hafnon (HfSiO4), point defect Ge_Hf, spin-polarized, total moment 1 μB at charge state -1 and 0 μB at charge state -2 by HISS (remark: one charge is never the lowest (negative U); such values missed their lab check) → photoluminescence linewidth at 0 K for recombination of a conduction-band electron with the defect in charge state -1 0.66 eV, emission linewidth at 0 K for hole capture by the -2 charge state 0.53 eV
the reaction CH2CH(CH2)O* + O* → CH2CH(CH)O* + OH* on Ir(100) by r2SCAN+rVV10//rev-vdW-DF2 (remark: not checked against measurements) → reaction energy with each species adsorbed separately -0.18 eV
aqueous-phase Si–Br bond breaking induced by the OH⁻ ion in Si(SiH3)3–Br (model cluster for halogen-etched silicon), reactants plus 3 explicit H2O, etchant conc. 1 M, direct non-adduct route by B3LYP-D4/C-PCM (remark: this method missed its lab check; rough, as its top isn't a saddle) → ΔG at 25 °C from the lower to the upper of the two points defining the ωB97M-V barrier 38.0 kJ mol⁻¹
Ga1 N1, Be_Ga–Zn_Ga complex, spin-polarized, total moment 1 μB at charge state -1 and 0 μB at charge state -2 by DFT-HSE06 (remark: the pair isn't bound at some charges) → transition level ε(−/2−) measured from the VBM 1.05 eV, transition level ε(−/2−) measured down from the CBM 2.16 eV
ordered Hf0.5Zr0.5O2 (Pc), V_O–V_O complex, on the O site with 2 Hf + 1 Zr neighbours at a mean 2.11 Å and the O site with 2 Hf + 2 Zr neighbours at a mean 2.19 Å, net spin 1 μB at charge +3 and 0 μB at charge +2, metastable configuration at charge +3 by DFT-HSE06 (remark: one charge is never the lowest (negative U); the pair isn't bound at some charges) → mass-weighted displacement ΔQ between charge states +3 and +2 2.71 amu^½ Å, largest single-atom relaxation between charge states +3 and +2 0.11 Å
gas-phase ligand transfer Pt(CH3)2(1,5-cod) + AlI3 → Pt(CH3)(1,5-cod)I + Al(CH3)I2, cod: 1,5-cyclooctadiene by ωB97M-V//ωB97X-D3(BJ) (remark: not checked against measurements) → ΔH of reaction at 298 K -25.4 kJ mol⁻¹, Gibbs free energy change for the reaction at 100 °C and 1 bar -35.3 kJ mol⁻¹, Gibbs free energy change for the reaction at 200 °C and 1 bar -37.6 kJ mol⁻¹, Gibbs free energy change for the reaction at 300 °C and 1 bar -39.9 kJ mol⁻¹, Gibbs free energy change for the reaction at 400 °C and 1 bar -42.1 kJ mol⁻¹
W(NtBu)2(NMe2)2 adsorbed on bare Ti(0001), coverage 0.64 per nm², reacted: split into WC12H28N4 (on Ti) and 2 × H (on Ti), 2 C-H bonds opened by r2SCAN+rVV10 (remark: this method missed its lab check; the slab's magnetism is unchecked; the slab's magnetism is probably much exaggerated; other products may be lower) → energy change on reactive adsorption of the gas-phase molecule (negative if exothermic) -7.82 eV
Si/Ta(100) (single adatom) by transition-state theory on RPBE with r2SCAN+rVV10's prefactor (remark: the same calculation in r2SCAN+rVV10 missed its lab check on barriers; the prefactor is assumed, and may be tenfold off) → exchange frequency per pathway with a surface atom at 25 °C 2.2e-27 s⁻¹, exchange frequency per pathway with a surface atom at 100 °C 1.9e-19 s⁻¹, exchange frequency per pathway with a surface atom at 250 °C 2.3e-10 s⁻¹, exchange frequency per pathway with a surface atom at 400 °C 2.4e-05 s⁻¹
Ti3SiC2 (P63/mmc), O migration by the interstitial mechanism, at rest O takes a site of C and pushes that atom out, in the fastest direction, within the (001) plane by r2SCAN+rVV10 + harmonic transition-state theory on rescaled r2SCAN geometries and vibrations (remark: not checked against measurements; the lowest interstitial has a host atom off its site, which may take a high barrier to reach; most of the impurity would be trapped at vacancies, so a measured diffusivity would be lower; reaching this path from the most stable site may cost more) → log₁₀[D(100 °C)/(m² s⁻¹)] -23.2, log₁₀[D(400 °C)/(m² s⁻¹)] -15.8, log₁₀[D(800 °C)/(m² s⁻¹)] -12.4, diffusion activation energy Q (from the slope of the Arrhenius plot at 400 °C) 1.23 eV, log10 of the diffusion pre-exponential factor D_0 (m²/s) at 400 °C -6.6
slab of Ge(111) whose top-layer atoms are each capped with one H, etch step (*Ge)SiBr3 → *GeBr + SiBr2(g) (SiBr2 leaving), 1.25 nm² surface cell by RPBE//r2SCAN+rVV10 (remark: r2SCAN+rVV10 missed its lab check on desorption) → net energy change of the reaction ending in isolated products 1.00 eV, desorption energy E_des of the volatile product -0.08 eV
near-interface Si dangling bond backed by three Si, SiO2 on Si(001), model 3, 0.8 Å into the Si from interface 2, total charge 0, reaction: Si• + H2O → Si-OH + H by RPBE + transition-state theory with a kT/h prefactor (remark: one path at one site in one model; the bonds that change differ from those named; the released atom ends up bonded, not free; an end point may not be fully relaxed; the path dips below its end; the products have a lower arrangement; not checked against measurements) → log10(k_rev/s⁻¹) with zero-point energy correction at 125 °C 4.9, log10(k_rev/s⁻¹) with zero-point energy correction at 400 °C 8.4
adsorbed SiI3N(CH3)2 on Si/Ti-terminated Ti5Si3(0001) by detailed balance with unit sticking on rev-vdW-DF2 (remark: this method missed its lab check on binding energies; the program warned about an electronic state) → log10(k_des/s⁻¹) at 200 °C -1.1, log10(k_des/s⁻¹) at 300 °C 2.4, log10(k_des/s⁻¹) at 400 °C 4.9
Si, Ga_Si–In_Si complex, spin-polarized, total moment 1 μB at charge state -1 and 0 μB at charge state -2 by DFT-r2SCAN (remark: the pair isn't bound at some charges; one charge would lose its carrier to a band) → mass-weighted displacement ΔQ between charge states -1 and -2 1.50 amu^½ Å, largest single-atom relaxation between charge states -1 and -2 0.08 Å
Al1 N1, Hf_Al–Hf_Al complex, charge -1, spin 1/2, about Cs symmetry, nucleus: Al with 4 N at 1.77 to 1.90 Å, 3.32 Å from the atom with the most spin by DD-PBE0 on HSE06 geometries (remark: the isotropic part lacks core polarization) → isotropic component of the aluminum-27 hyperfine interaction 40.0 MHz, ²⁷Al anisotropic hyperfine constant b (A∥ = a + 2b) 2.51 MHz
gaseous Ir(OH)2F4 by ωB97X-D3(BJ) → total dipole moment 3.01 D
LaF3 surface with (0001) orientation, ligand transfer F* + Ga(NMe2)3 → NMe2* + GaF(NMe2)2, which hands NMe2 to a top La atom (originally bonded to 9 F), 1.33 nm² surface cell by ωB97M-V//r2SCAN+rVV10 (remark: r2SCAN+rVV10 missed its lab check on barriers; a higher saddle may lie on the way; a lower path may exist) → forward activation barrier starting from the adsorbed reactant 1.75 eV, transition state energy with respect to the separated reactants -0.15 eV, backward barrier from the adsorbed product state 0.11 eV, maximum energy climb along the path through desorption, from any state to a later one 3.06 eV
alpha-Ga2O3 (R-3c), point defect Si_O by r2SCAN with HSE06 band edges (remark: an unsure finite-size correction) → ZPL energy for hole capture by the +5 charge state 2.45 eV, d_FC (hole capture, initial charge state +5) 1.34 eV, mean phonon energy E_ph for capture of a hole by the +5 charge state 46 meV, lower bound to the Huang-Rhys S factor for hole capture at a centre in charge state +5 29.3, classical barrier ΔE_b for non-radiative hole capture in the +5 charge state 0.23 eV, emission linewidth at 300 K for hole capture by the +5 charge state 0.69 eV
diffusion of carbon along the Σ5 (310)[001] symmetrical tilt grain boundary in body-centered cubic tungsten by DFT-PBEsol (remark: the same calculation in r2SCAN missed its lab check) → activation energy for diffusion along [001] (including any defect formation energy) 2.00 eV, activation energy for diffusion along [1-30] (including any defect formation energy) 2.00 eV, activation energy difference relative to bulk diffusion, along the easiest direction 0.44 eV, Q_gb,min − Q_bulk + E_seg -2.46 eV
hydroxyl-covered monoclinic ZrO2(-111) with a bridging OH density of 4.5 × 10¹⁴ cm⁻², surface O atom (bonded to 3 Zr, and to Zr of the adsorbate; 0.9 Å below the adsorbate-free surface's top heavy atom) beside the adsorbed product of the step O-Zr(C5H5)(NMe2)2* → O-Zr(C5H5)(NMeCH2)* + HNMe2 (earlier: ZrCp(NMe2)3 binds at O-H and loses NMe2 as HNMe2), areal coverage of 0.75 per square nanometer by r2SCAN+rVV10 (remark: the product may have lower forms) → shortest O–Zr bond length 2.18 Å, maximum O–Zr bond length 2.44 Å, length of the O-Zr bond to the adsorbed species 2.12 Å
*HCOOH → *CHOH + *O on PF3*-precovered Ru(0001), 2.9 PF3* nm⁻², surface cell area 1.02 nm² by RPBE//rev-vdW-DF2 → barrier height from the adsorbed reactant to the transition state 1.10 eV, ΔΔE_TS (covered − clean, each vs. gas phase) 0.18 eV
amorphous mixed oxide of indium, gallium and zinc in the atomic proportions 1:3:6, O atom (bonded to 1 Ga and 2 Zn; 2.55 Å from the defect) at an O vacancy holding two H (charge +2; as one H on metal and a hydroxyl; the missing O was bonded to 2 Ga and 1 Zn; nearest metals Ga at 1.8 Å, Ga at 1.9 Å, Zn at 2.6 Å, Zn at 3.2 Å and Ga at 3.4 Å) by HSE06 on r2SCAN geometries (remark: such values missed their lab check; a learned potential made the glass) → C_Q(¹⁷O) 4.39 MHz
gaseous Ir(hfac)(CO), name: carbonyl(hexafluoroacetylacetonato)iridium by binary-encounter-Bethe (BEB) theory on G0W0 levels//ωB97X-D3(BJ) (remark: not checked against measurements) → 70 eV total electron ionisation (EI) cross-section 26.8 Å², 100 eV total electron ionisation (EI) cross-section 27.7 Å², 200 eV total electron ionisation (EI) cross-section 24.2 Å², 500 eV total electron ionisation (EI) cross-section 15.4 Å², 1000 eV total electron ionisation (EI) cross-section 9.65 Å²
Al0.75Sc0.25N:Ca,Hf (4.17 and 4.17 cat%, respectively), layered hexagonal structure with the layers fixed flat, fully relaxed, single Al32Sc12Hf2Ca2N48 SQS by DFT (LDA) (remark: not checked against measurements) → lattice constant a 3.422 Å, unit-cell parameter c 4.254 Å
single In adatom on monolayer WSe2 by transition-state theory on rev-vdW-DF2 with r2SCAN+rVV10's prefactor (remark: the same calculation in r2SCAN+rVV10 missed its lab check on barriers) → hop frequency per pathway in the easiest direction at 25 °C 3.6e+10 s⁻¹
bare monoclinic HfO2(-111), band of the Mo-O stretch of O bonded to Mo (one mode per cell) at the reacting site after the step MoF6 → MoF5* + F*, 1.3 nm² cell by r2SCAN+rVV10 (remark: such values missed their lab check in r2SCAN+rVV10; other bonds also changed, which the equation doesn't show; the product may have lower forms) → harm. freq. 1062 cm⁻¹
second transition state in the aqueous cleavage of the Ge-Ge bond of GeH2(OH)-GeH3 (a cluster model of germanium) by OH⁻ with N(CH3)4⁺, 3 further explicit waters, etchant at 1 mol/L, its parts already together, associative path; at this point: Ge-Ge breaks by ωB97M-V/SMD//B3LYP-D4 → WBI of the Ge–Ge bond to the leaving group 0.23, intrinsic atomic orbital partial charge on the central germanium atom 1.10 e, intrinsic atomic orbital (IAO) charge of the departing germanium -0.36 e
single Ge adatom on monolayer MoSe2 by HSE06//r2SCAN+rVV10 (remark: the same calculation in r2SCAN+rVV10 missed its lab check on barriers; functionals disagree on its spin) → E_a for hopping along the fast-diffusion direction 0.198 eV
N2H4 adsorbate on F-modified α-cristobalite SiO2(101) (F: 4.9 nm⁻²), intact molecule, surface coverage 0.61 nm^-2 by RPBE-D3//r2SCAN+rVV10 (remark: not checked against measurements) → ΔE_ads (negative means binding) -0.39 eV
second intermediate in the aqueous cleavage of the Si-Ge bond of Si(OH)F2-GeH3 (a cluster model of SiGe) by F⁻, 3 further explicit waters, etchant at 1 mol/L, associative path; at this point: with the bond broken and a new group on the center by B3LYP-D4/C-PCM → Si(central)–Ge(leaving) bond length 4.326 Å
interstitial H near the interface of nitrided SiO2 on Si0.75Ge0.25(110) strained to Si, 5.1 Å into the amorphous SiO2 from interface 2, bonded to 1 O at charge +1, bonded to 1 Si at charge -1 by HISS (remark: one site in one model; its depth differs with its charge; the same calculation in HSE06 missed its lab check) → defect transition level (+1/-1) above E_V of Si0.75Ge0.25 0.72 eV
bare Re(0001), ordered monolayer of the amine C10H6F17N (R-NH2 → RNH2*, R = 1H,1H,2H,2H-perfluorodecyl), 3.05 molecules per nm², 1 per cell by BEEF-vdW on rev-vdW-DF2 geometries (remark: this kind of calculation missed its lab check; such changes were mostly too negative) → work function shift ΔΦ on coating -1.69 eV
fourth transition state in the aqueous cleavage of the Si-C bond of SiF3-CH2SiH3 (a cluster model of SiC or SiCO) by NH2O⁻, 3 further explicit waters, etchant at 1 mol/L, associative path; at this point: H transfer by ωB97M-V/SMD//B3LYP-D4 → Wiberg bond index (WBI) for the Si-C bond to the departing group 0.66, intrinsic atomic orbital partial charge on the central silicon atom 1.80 e, intrinsic atomic orbital (IAO) charge of the departing carbon -1.11 e